MgHgSn2AsP3 [#1]
functional: GGA-PBEsol
harmonic mean of the directional hole effective masses: 0.128 m_0
isotropic shear modulus μ (Hill approximation): 26.40 GPa
Hill-averaged Young's modulus: 69.09 GPa
highest Gamma-point phonon wavenumber of the calculated cell: 356.8 1/cm
alloy formation enthalpy from the I-4 parent compounds MgHgSn2As4 and MgHgSn2P4: 1.613 meV/atom
polycrystalline Poisson's ratio ν (Hill average): 0.309

Ba4SbTe2Cl [#139]
functional: r2SCAN+D3(BJ)
harmonic mean of the directional hole effective masses: 0.393 m_0

AlB3P2As2 [Cmm2]
functional: GGA-PBEsol
harmonic mean of the directional hole effective masses: 0.352 m_0
isotropic shear modulus μ (Hill approximation): 91.50 GPa
Hill-averaged Young's modulus: 220.4 GPa
polycrystalline Poisson's ratio ν (Hill average): 0.204
estimated Vickers hardness (empirical correlation): 13.82 GPa

AgAl3As2Se2 [#115]
functional: r²SCAN
harmonic mean of the directional hole effective masses: 0.416 m_0
isotropic shear modulus μ (Hill approximation): 27.57 GPa
Hill-averaged Young's modulus: 72.71 GPa
elastic modulus C11: 119.5 GPa
elastic modulus C12: 28.83 GPa